Computed values

Crystal; Symmetry; Case; observed; Theory; Remark; Result
NbVAu₁₀; C2/m; -; -; HISS; not the ground state; "density of states within about 0.4 eV of the Fermi level 0.262 states/eV per atom; spin polarisation near the Fermi level -2.53 %; largest spin moment on one atom 2.727 μB"
RuPt₂Al₄; R3̄m; substitutional Co on the Pt site (CoPt), sublattice concentration 1/8; -; r2SCAN+rVV10; -; density of states within about 0.4 eV of the Fermi level 0.359 states/eV per atom
MgAgF₄; P2₁/c; neutral Mg-on-Ag antisite (MgAg), simulation box of 24 atoms; -; hybrid DFT (HSE06); -; density of states within about 0.4 eV of the Fermi level 0.169 states/eV per atom
Sr2CaPt8Pd; C2/m; neutral Sr interstitial, 36-atom cell; -; vdW-DF2; -; density of states within about 0.4 eV of the Fermi level 0.593 states/eV per atom
CoAu5Sn2; Pm; -; -; DFT (PBEsol); -; "density of states within about 0.4 eV of the Fermi level 0.602 states/eV per atom; spin polarisation near the Fermi level -23.69 %; largest spin moment on one atom 0.718 μB"
Ti₃Ru₄Al; Pmmm; substitutional Fe on the Ru site (FeRu) (next to 4 Al and 4 Ti), sublattice concentration 1/16; -; DFT (r2SCAN); -; density of states within about 0.4 eV of the Fermi level 0.408 states/eV per atom
L12 AuCu3; Pm-3m; W substituting for Cu, 1 in 24; -; MS1; -; density of states within about 0.4 eV of the Fermi level 0.400 states/eV per atom
ZrPd₃; I4/mmm; -; -; HSE12; -; density of states within about 0.4 eV of the Fermi level 0.248 states/eV per atom
La₅Ir₂O₁₂; C2/m; neutral O vacancy (VO) (site 1 of 4), simulation box of 38 atoms; -; MS1; doubtful: the average over energy may be far from the value at the Fermi level itself, and can even change the other way; density of states within about 0.4 eV of the Fermi level 0.397 states/eV per atom
TiNi₂Te₃; P2₁/m; -; -; r2SCAN+rVV10+SOC; -; density of states within about 0.4 eV of the Fermi level 0.758 states/eV per atom
NbMo₃S₂Se₆; P6̄m2; substitutional Te on the Se site (TeSe) (site 3 of 3), sublattice concentration 1/18; -; GFN1-xTB (tight binding); doubtful: it relaxed to a cell whose proportions differ from the given one's by over 8%; density of states within about 0.4 eV of the Fermi level 0.315 states/eV per atom
Ta₄B₃Sn; P6₃/mmc; neutral Ta vacancy (VTa) (6-fold site), simulation box of 48 atoms; -; DFT (PBEsol); -; density of states within about 0.4 eV of the Fermi level 0.295 states/eV per atom
Nb₁₄ZnSn; P4/mmm; neutral Nb vacancy (VNb) (site 3 of 5), simulation box of 32 atoms; -; HSE12s; -; density of states within about 0.4 eV of the Fermi level 0.743 states/eV per atom
Sc₂HfGa₅; I4mm; -; -; hybrid DFT (HSE06); -; density of states within about 0.4 eV of the Fermi level 0.342 states/eV per atom
Y₂PtNiC; P4/mmm; neutral C vacancy (VC), simulation box of 30 atoms; -; hybrid DFT (HSE06); -; density of states within about 0.4 eV of the Fermi level 0.402 states/eV per atom
Mg₅PdAl; P4/mmm; neutral Pd-on-Al antisite (PdAl), simulation box of 56 atoms; -; LAK; -; density of states within about 0.4 eV of the Fermi level 0.336 states/eV per atom
Fe₃Si (triiron silicide); Fm3̄m; -; ordered moment 2.2 μB (D0_3 (AlFe3 type), for Fe, 0 K, C site); hybrid DFT (HSE06); -; "density of states within about 0.4 eV of the Fermi level 0.584 states/eV per atom; spin polarisation near the Fermi level -61.15 %; largest spin moment on one atom 2.918 μB"
ordered Sn₀.₁₂₅Ge₀.₈₇₅; Imm2; -; -; optB88-vdW; -; density of states within about 0.4 eV of the Fermi level 0.088 states/eV per atom
TiAl3-type Pd₃In; I4/mmm; substitutional Rh on the Pd site (RhPd) (site 2 of 2), sublattice concentration 1/24; -; hybrid DFT (HSE06); -; density of states within about 0.4 eV of the Fermi level 0.370 states/eV per atom
TiSn₂PtSe₈; P2/m; -; -; r2SCAN+rVV10; -; density of states within about 0.4 eV of the Fermi level 0.243 states/eV per atom
Pt₈Te; I4/mmm; -; -; DFT (PBEsol); -; density of states within about 0.4 eV of the Fermi level 0.926 states/eV per atom
Ti₂IrRhCo₂Al₂; P4̄m2; -; -; DFT (r2SCAN); -; "density of states within about 0.4 eV of the Fermi level 0.306 states/eV per atom; spin polarisation near the Fermi level 95.76 %; largest spin moment on one atom 1.284 μB"
Zr₅AlSb₃; P6₃/mcm; -; -; r2SCAN+SOC; -; density of states within about 0.4 eV of the Fermi level 0.434 states/eV per atom
V₆MoFe; Pm3̄; neutral Fe vacancy (Vac_Fe), simulation box of 32 atoms; -; TASK; -; density of states within about 0.4 eV of the Fermi level 1.085 states/eV per atom
AgGa₆; P4/mmm; substitutional Sn on the Ga site (SnGa) (12-fold site), sublattice concentration 1/24; -; vdW-DF3-opt2; -; density of states within about 0.4 eV of the Fermi level 0.377 states/eV per atom
Zr₂Co₂Al; P4/mbm; neutral interstitial O (Oᵢ), simulation box of 30 atoms; -; hybrid DFT (HSE06); -; density of states within about 0.4 eV of the Fermi level 0.570 states/eV per atom
Ti6P2O; C2/m; -; -; WC; -; density of states within about 0.4 eV of the Fermi level 0.664 states/eV per atom
TiAg₂Al₉; P4/mmm; -; -; DFT (LDA); -; density of states within about 0.4 eV of the Fermi level 0.412 states/eV per atom
VPt₁₄Ni; P4/mmm; neutral Pt vacancy (Vac_Pt) (site 4 of 5), simulation box of 32 atoms; -; DFT (r2SCAN); doubtful; "density of states within about 0.4 eV of the Fermi level 1.074 states/eV per atom; net spin moment of the cell 4.071 μB"
HfWSi; Pnma; substitutional Al on the W site (AlW), sublattice concentration 1/8; -; DFT (PBEsol); -; density of states within about 0.4 eV of the Fermi level 0.388 states/eV per atom
La₂Rh₄AgAs₃; C222; -; -; DFT (PBEsol); -; density of states within about 0.4 eV of the Fermi level 0.555 states/eV per atom
Sr3Pd4Sb4; Pmmm; neutral Pd-on-Sb antisite (10-fold site), 33-atom cell; -; rMS-RPBEl; -; density of states within about 0.4 eV of the Fermi level 0.361 states/eV per atom